Simulation summary

HSE06 run on ZnTe (F-43m), interstitial Mn (remark: a lower state may be missing; the guest may have taken a host atom's site; spin-orbit coupling matters here, and is left out; less sure for a partly filled d or f shell; this method missed its lab check) finished: (2+/1+) CTL above the VBM = 1.10 eV, (2+/1+) CTL below the CBM = 1.22 eV, (1+/0) CTL above the VBM = 1.44 eV, (1+/0) CTL below the CBM = 0.88 eV
PBEsol on r2SCAN geometries run on added Ru atom in a-GeO2, mean over cells' lowest sites (remark: not checked against measurements; a learned potential made the glass) finished: (3+/1+) CTL above the VBM = 0.76 eV, (1+/0) CTL above the VBM = 2.28 eV, (0/1-) CTL above the VBM = 2.78 eV
r2SCAN with HSE06 band edges + a polaron self-interaction correction run on luzonite Ga3AlAs4 (No. 215), Cu substitutional on Al (Cu_Al), an ordered alloy (remark: less sure for a partly filled d or f shell; may be too deep; a charge may not be stable; this method missed its lab check) finished: (1-/2-) CTL above the VBM = 0.87 eV, (1-/2-) CTL below the CBM = 0.80 eV
DD-r2SCAN run on diamond cubic Si (Fd-3m), B on Si's site next to Pt on Si's site, in its lowest form at each charge finished: (1+/0) CTL above the VBM = 0.28 eV, pressure coefficient of the energy separation from the VBM up to the (+1/0) level = -8 meV/GPa, d(EC − ET)/dp, +1/0 level = -9 meV/GPa
r2SCAN run on argutite (germanium(IV) oxide), Ag substitutional on Ge (Ag_Ge), net spin 2 μB at charge -1 and 1 μB at charge -2 (remark: this method missed its lab check) finished: (1-/2-) CTL above the VBM = 2.43 eV, (1-/2-) CTL below the CBM = 0.07 eV
rev-vdW-DF2 run on free-standing h-BN monolayer with an Zr adatom (remark: the electrons may not be bound; such values missed their lab check) finished: (0/1-) CTL above the VBM = 4.20 eV, CTL (0/-1) w.r.t. vacuum = -1.77 eV
HSE06 run on gallium aluminum phosphide Ga3AlP4 (No. 215), Ru substitutional on Al (Ru_Al), an ordered alloy (remark: less sure for a partly filled d or f shell) finished: (1+/0) CTL above the VBM = 1.04 eV, (1+/0) CTL below the CBM = 1.25 eV, (0/1-) CTL above the VBM = 1.41 eV, (0/1-) CTL below the CBM = 0.87 eV, (1-/2-) CTL above the VBM = 1.97 eV, (1-/2-) CTL below the CBM = 0.32 eV
HSE06 run on indium aluminum phosphide InAlP2 (No. 115), Mo substitutional on Al (Mo_Al) (remark: less sure for a partly filled d or f shell) finished: (1+/0) CTL above the VBM = 1.13 eV, (1+/0) CTL below the CBM = 1.13 eV, (0/1-) CTL above the VBM = 1.72 eV, (0/1-) CTL below the CBM = 0.55 eV
DD-r2SCAN run on Si2N2O (Cmc21), Ge on Si's site, net spin 1 μB at charge -1 and 0 μB at charge -2 (remark: one charge is never the lowest (negative U); it has rearranged away from the named sites; the same atoms are lower as another defect) finished: (1-/2-) CTL above the VBM = 5.92 eV, (1-/2-) CTL below the CBM = 2.12 eV
HSE06 run on cubic Y2O3, Mn on Y's site, on the Y site with 6 O neighbours at a mean 2.28 Å, net spin 4 μB at charge +2 and 3 μB at charge +1 (remark: the same atoms are lower as another defect; the host itself traps this carrier about as well) finished: (2+/1+) CTL above the VBM = 0.22 eV, (2+/1+) CTL below the CBM = 5.44 eV
r2SCAN run on quartz (silicon(IV) oxide) (No. 154), C–Ge complex (C_Si–Ge_Si), net spin 0 μB at charge 0 and 1 μB at charge -1 (remark: one charge is never the lowest (negative U); this method missed its lab check) finished: (0/1-) CTL above the VBM = 5.68 eV, (0/1-) CTL below the CBM = 0.93 eV
DD-RSH-CAM run on magnesium cadmium telluride Mg3CdTe4 (No. 215), Au substitutional on Mg (Au_Mg), an ordered alloy (remark: spin-orbit coupling matters here, and is left out; less sure for a partly filled d or f shell; this method missed its lab check) finished: (1+/0) CTL above the VBM = 0.47 eV, (1+/0) CTL below the CBM = 2.89 eV, (0/1-) CTL above the VBM = 1.01 eV, (0/1-) CTL below the CBM = 2.35 eV
DD-r2SCAN run on α-aluminum(III) oxide, Tc substitutional on Al (Tc_Al), in its lowest form at each charge (remark: not checked against measurements) finished: (1+/0) CTL above the VBM = 5.04 eV, pressure coefficient of the energy separation from the VBM up to the (+1/0) level = 5 meV/GPa, d(EC − ET)/dp, +1/0 level = 46 meV/GPa
HISS run on hafnium zirconate (No. 7), W–H complex (W_Hf–H_i), net spin 2 μB at charge -1 and 1 μB at charge -2, in a metastable form at charge -1 (remark: this method missed its lab check) finished: (1-/2-) CTL above the VBM = 5.34 eV, (1-/2-) CTL below the CBM = 1.15 eV
r2SCAN run on zinc blende gallium monoarsenide, vacancy–H complex (V_Ga–H_i), in its lowest form at each charge finished: (1-/2-) CTL above the VBM = 0.32 eV, pressure coefficient of the energy separation from the VBM up to the (-1/-2) level = -3 meV/GPa, d(EC − ET)/dp, -1/-2 level = 113 meV/GPa
DD-RSH-CAM run on rutile titanium(IV) oxide, In substitutional on Ti (In_Ti) (remark: set by a bond between the host's own atoms, which hardly bind the guest; this method missed its lab check) finished: (1+/1-) CTL above the VBM = 0.83 eV, (1+/1-) CTL below the CBM = 3.28 eV
DD-RSH-CAM run on indium aluminum nitride InAl7N8 (No. 8), interstitial Si atom (Si_i), an ordered alloy (remark: a lower state may be missing; this method missed its lab check) finished: (2+/0) CTL above the VBM = 3.82 eV, (2+/0) CTL below the CBM = 1.40 eV
r2SCAN with HSE06 band edges run on Al7BN8 (No. 8), Fe substitutional on Al (Fe_Al), an ordered alloy, on the 4b site with 4 N neighbours at a mean 1.90 Å (remark: less sure for a partly filled d or f shell; the carriers may be the host's own; a charge may not be stable; the host's gap may be too narrow; this method missed its lab check) finished: (1-/2-) CTL above the VBM = 4.63 eV, (1-/2-) CTL below the CBM = 0.46 eV
HSE06 run on indium aluminum arsenide InAl3As4 (No. 215), Ti substitutional on In (Ti_In), an ordered alloy (remark: less sure for a partly filled d or f shell; this method missed its lab check) finished: (1+/0) CTL above the VBM = 0.56 eV, (1+/0) CTL below the CBM = 1.59 eV, (0/1-) CTL above the VBM = 1.57 eV, (0/1-) CTL below the CBM = 0.59 eV
r2SCAN run on zinc-blende AlAs (F-43m), vacancy of Al, net spin 3 μB at charge 0 and 2 μB at charge -1 (remark: the spin is unsure; this method missed its lab check) finished: (0/1-) CTL above the VBM = 0.56 eV, (0/1-) CTL below the CBM = 1.25 eV
HSE06 on r2SCAN geometries run on added Ir atom in a-Si4O5N2, mean over cells' lowest sites (remark: not checked against measurements; a learned potential made the glass; inside a band) finished: (3+/2+) CTL above the VBM = -0.17 eV
r2SCAN run on an extra Ag atom in amorphous SiBCN with 8% H, mean over cells' lowest sites (remark: not checked against measurements; the glass is a bond-switching model; the guest binds to a flaw of the glass in some cells; a charge between them is left out, as it didn't stay on the guest) finished: (1+/1-) CTL above the VBM = 1.05 eV
HSE06 on r2SCAN geometries run on an extra Mo atom in amorphous Al2SiO5, mean over cells' lowest sites (remark: not checked against measurements; a learned potential made the glass) finished: (3+/2+) CTL above the VBM = 2.13 eV, (2+/0) CTL above the VBM = 3.75 eV
HSE06 run on magnesium zinc oxide MgZnO2 (No. 26), Co substitutional on Zn (Co_Zn), an ordered alloy (remark: less sure for a partly filled d or f shell; the host's gap may be too narrow; this method missed its lab check) finished: (1+/0) CTL above the VBM = 1.57 eV, (1+/0) CTL below the CBM = 2.30 eV